We ran PBE on In2Ga3AlAsP5 (#1) and found that its average electron effective mass is 0.09 m_e.

When Sn_Al (next to 3 As and 1 Sb) in Al2AsSb (#160) (1 out of 14) is calculated with mBJ, the theoretical HOMO-LUMO energy gap ΔEHL is 0.000 eV.